r²SCAN predicts that BiSc4Ti3NbO16 (P-1) has a density of 4.59 g/cm³, a signed distance to the hull of all other phases (positive above) of 52 meV/atom and an E_coh per atom of 6.62 eV/atom.
r²SCAN gives Hf3O3N2 (Cmcm) a density of 9.10 g/cm³, a signed distance to the hull of all other phases (positive above) of 25 meV/atom and an E_coh per atom of 7.61 eV/atom.
r²SCAN+rVV10 predicts that PbHf2O6 (P42/mnm) has a density of 9.39 g/cm³, a signed distance to the hull of all other phases (positive above) of 65 meV/atom and an E_coh per atom of 6.59 eV/atom.
r²SCAN gives MnNi2In2 (P-3m1) a density of 8.14 g/cm³, a signed distance to the hull of all other phases (positive above) of 50 meV/atom, an E_coh per atom of 3.65 eV/atom and a density of states at the Fermi level of 0.36 per eV per atom.
r²SCAN+rVV10 gives Ca4PbS5 (I4/m) a density of 3.71 g/cm³, a signed distance to the hull of all other phases (positive above) of 14 meV/atom and an E_coh per atom of 4.84 eV/atom.
r²SCAN predicts that Cu3Mn3O8 (P43212) has a density of 5.72 g/cm³ and an E_coh per atom of 4.68 eV/atom.
r²SCAN+rVV10 predicts that CdIr2Se4 (Fd-3m) has a density of 8.86 g/cm³, a signed distance to the hull of all other phases (positive above) of 23 meV/atom and an E_coh per atom of 4.35 eV/atom.
r²SCAN+rVV10 predicts that KYHgTe3 (Cmcm) has a density of 5.88 g/cm³, a signed distance to the hull of all other phases (positive above) of 16 meV/atom and an E_coh per atom of 3.40 eV/atom.
r²SCAN+rVV10 predicts that HgCd2 (P-3m1) has a density of 10.71 g/cm³, an E_coh per atom of 1.13 eV/atom and a density of states at the Fermi level of 0.319 per eV per atom.
r²SCAN gives YZr3N4 (R-3m) a density of 6.90 g/cm³, a signed distance to the hull of all other phases (positive above) of 13 meV/atom, an E_coh per atom of 6.99 eV/atom and a density of states at the Fermi level of 0.29 per eV per atom.
PBEsol predicts that Sc4Ge2C (I4/mmm) has a density of 4.32 g/cm³, a signed distance to the hull of all other phases (positive above) of 23 meV/atom and a density of states at the Fermi level of 0.11 per eV per atom.
r²SCAN predicts that Li4AlO2 (R-3m) has a density of 1.64 g/cm³, an E_coh per atom of 3.86 eV/atom and a density of states at the Fermi level of 0.162 per eV per atom.
HSE06 predicts that Na23AuSi12O36 (P1) has a density of 2.91 g/cm³.
r²SCAN gives Fe2OsRh (Fm-3m) a density of 12.79 g/cm³, a signed distance to the hull of all other phases (positive above) of 126 meV/atom, an E_coh per atom of 5.72 eV/atom and a density of states at the Fermi level of 0.46 per eV per atom.
r²SCAN predicts that PdSi23O48 (C2) has a density of 2.75 g/cm³, a signed distance to the hull of all other phases (positive above) of 57 meV/atom and an E_coh per atom of 6.30 eV/atom.
r²SCAN gives Sc16Ge11Te (P-4) a density of 4.79 g/cm³, a signed distance to the hull of all other phases (positive above) of 32 meV/atom, an E_coh per atom of 4.84 eV/atom and a density of states at the Fermi level of 0.61 per eV per atom.
r²SCANh predicts that Sr2SnGe3(PO4)6 (Cc) has a density of 4.06 g/cm³ and a signed distance to the hull of all other phases (positive above) of 12 meV/atom.
r²SCAN predicts that La2ScTiGe2 (Immm) has a density of 5.70 g/cm³, a signed distance to the hull of all other phases (positive above) of 25 meV/atom, an E_coh per atom of 4.82 eV/atom and a density of states at the Fermi level of 0.62 per eV per atom.
r²SCAN+rVV10 predicts that RbKBa4SbAsO2 (Pmma) has a density of 5.01 g/cm³, a signed distance to the hull of all other phases (positive above) of 45 meV/atom and an E_coh per atom of 3.92 eV/atom.
HSE06 gives SrEuCu4O8 (I-4m2) a density of 5.60 g/cm³ and a signed distance to the hull of all other phases (positive above) of 59 meV/atom.
r²SCAN predicts that V3B4 (Immm) has a density of 5.51 g/cm³, a signed distance to the hull of all other phases (positive above) of 6 meV/atom, an E_coh per atom of 6.42 eV/atom and a density of states at the Fermi level of 0.38 per eV per atom. Measurements on it find a density of 5.5 g/cm³ (given as specific gravity).
r²SCAN predicts that TaO(AsO4) (Pnma) has a density of 5.05 g/cm³, a signed distance to the hull of all other phases (positive above) of 9 meV/atom and an E_coh per atom of 5.79 eV/atom.
r²SCAN+rVV10 predicts that GdLu2Al5O12 (I41/acd) has a density of 6.51 g/cm³, a signed distance to the hull of all other phases (positive above) of 6 meV/atom and an E_coh per atom of 6.92 eV/atom.
r²SCAN+rVV10 gives La2Bi9SnO2Se7 (Cm) a density of 7.84 g/cm³, a signed distance to the hull of all other phases (positive above) of 120 meV/atom, an E_coh per atom of 3.73 eV/atom and a density of states at the Fermi level of 0.15 per eV per atom.